DFT results

Formula & Space group & System & Method & Remark & Result \\
\hline
a-In-Zn-O (cation ratio In:Zn = 5:1) & - & O atom (bonded to 3 In; 2.85 Å from the defect) at an O vacancy holding one H (charge +1; as H on metal; the missing O was bonded to 4 In; nearest metals In at 2.0 Å, In at 2.3 Å, In at 2.5 Å, In at 2.9 Å and Zn at 3.4 Å) & HSE06 on r2SCAN geometries & such values missed their lab check; a learned potential made the glass & nuclear quadrupole coupling constant C_Q of ¹⁷O 3.78 MHz \\
F out-diffusion at the Si/Ti-terminated TiSi(210) surface & - & axes b < c < a, the most weakly bound atom of an adsorbed layer of 5.1 F atoms/nm² (5 per cell), with the others left on the surface, from its most stable site up to 2.15 Å deep to that on the surface & r2SCAN+rVV10 + harmonic transition-state theory on rescaled rev-vdW-DF2 geometries and vibrations & not checked against measurements & common logarithm of the first-order rate constant (s⁻¹) at 200 °C 8.2; common logarithm of the first-order rate constant (s⁻¹) at 300 °C 9.1; common logarithm of the first-order rate constant (s⁻¹) at 400 °C 9.6 \\
Si2N2O & Cmc21 & C on N's site next to N on O's site, charge -1, spin 1/2, about C1 symmetry, nucleus: O with 2 Si at 1.62 to 1.63 Å, 2.81 Å from the atom with the most spin & DFT-HSE06 & - & p contribution to the site's PAW-sphere spin magnetisation 0.014 electrons \\
tetragonal ordered Ga$_{0.5}$Al$_{0.5}$Sb & P-4m2 & point defect Ar$_\text{i}$, alloy with ordered site occupancies & DFT-HSE06 & a lower state may be missing; this method missed its lab check & single stable charge state of the dopant 0.00 e \\
shorted MIM capacitor with a wurtzite Al$_{0.67}$Sc$_{0.33}$N(0001) dielectric and Pt(111) electrodes & - & 8 cation planes thick, ordered alloy with zigzag chains of the rarer cation, fcc Pt strained to fit the film, abrupt single-domain model, with Ru in place of the metal of the electrode's first plane at its top interface, polarized toward the top interface, planes counted from the interface that the polarization points away from & r2SCAN+rVV10 & not checked against measurements & out-of-plane polar cation–anion displacement in cation layer 7 0.52 Å; out-of-plane polar cation–anion displacement in cation layer 8 0.53 Å \\
α-quartz SiO$_{2}$(0001) surface with 9.7 F atoms/nm² & - & etch step (*O)SiF3 + CH3F(g) → *OCH3 + SiF4(g) (CH3F breaking the last Si-O back bond; once the site has reacted with 1 HF), 1.44 nm² surface cell & HSE06-D3(BJ)//r2SCAN+rVV10 with a ωB97M-V cluster correction & r2SCAN+rVV10 missed its lab check on barriers; a barrierless path may exist; a higher saddle may lie on the way; other bonds change too; the saddle covers only a later part of the step & activation barrier relative to the adsorbed reactants 3.24 eV; E(TS) − E(separated reactants) 3.03 eV; overall activation barrier including desorption (largest uphill energy difference from any state to a later one) 3.24 eV \\
a-In–Ga–Zn–O with cation ratio In:Ga:Zn = 1:3:6 & - & Zn atom (bonded to 4 O; 2.65 Å from the defect) at interstitial H (charge +1; as a hydroxyl; nearest metals Zn at 2.3 Å, Zn at 2.4 Å, Zn at 2.5 Å, Zn at 2.6 Å and In at 2.8 Å) & DFT-r2SCAN & such values missed their lab check; a learned potential made the glass; includes a lasting rearrangement of the glass & nuclear quadrupole coupling constant C_Q of ⁶⁷Zn 18.5 MHz; EFG asymmetry parameter η 0.61 \\
β-Ga2O3 & C2/m & P on O's site, on the O site with 3 Ga neighbours at a mean 1.91 Å, net spin 1 μB at charge +2 and 0 μB at charge +1, in a metastable form at charge +1 & HSE06 + one-dimensional multiphonon theory & one charge is never the lowest (negative U); other routes probably dominate; such values missed their lab check badly, and real capture can be far faster & direct MPE electron capture cross section at room temperature (initial charge +2) 1.2e-16 cm²; direct MPE electron capture cross section at 150 K (initial charge +2) 7e-17 cm²; direct MPE electron capture cross section at 450 K (initial charge +2) 2.2e-16 cm²; direct multiphonon rate coefficient for electron capture at room temperature into the defect with initial charge q = +2 2.7e-09 cm³/s; apparent activation energy for thermally activated electron capture, from σ$_{n}$(T) near 300 K, capture at charge +2 0.03 eV \\